First-principles data

Within DFT (PBE), GeSi5N8 [Pm] (+1.5% uniaxial strain along [010]) is found to have an energy relative to the unstrained cell of 3.306 meV/atom and a uniaxial stress, positive in tension of 6.489 GPa.

Within GW (G₀W₀@PBE), PdP2 [C2/c] (remark: doubtful) is found to have a calculated band gap of 0.9 eV. In experiments on PdP2 (C2/c), the band gap is 0.65 eV.

Mg3CdO4 [Pm-3m] (-0.5% biaxial strain in the (111) plane) was studied in DFT (PBE), where its volume equals 11 Å³ per atom.

Li₂TaNbO₆ [R3̄, no. 148] (uniaxial strain ε = -1% along [112̄0]) was studied in DFT (PBEsol), where its lattice constant a equals 5.158 Å, its lattice constant c equals 13.77 Å, its density equals 6.059 g/cm³, its mean distance to the nearest neighbour equals 1.976 Å, its shortest distance from Ta to its first shell of neighbours equals 1.981 Å and its longest distance from Ta to its first shell of neighbours equals 1.984 Å.

Within r2SCAN meta-GGA, TaVC₂ [P4/mmm, no. 123] is found to have a volume of 10 Å³ per atom.

Ga₃Al₃N₅Sb [Cm, no. 8] was studied in PET-OMAD-S (machine-learned potential), where its volume equals 13 Å³ per atom.

In2NSb [R3m] was studied in DFT (PBEsol), where its formation energy equals 0.1 eV per atom.

Ti4CN3 [C2/m] (+1.2% biaxial strain in the (001) plane) was studied in DFT (PBEsol), where its density of states within about 0.2 eV of the Fermi level equals 0.363 states/eV per atom, its energy relative to the unstrained cell equals 5.183 meV/atom and its mean in-plane stress, positive in tension equals 7.362 GPa.